DFT results

Within r2SCAN+rVV10, YPTeS3 (space group P-1) is found to have a bulk modulus B of 17 GPa.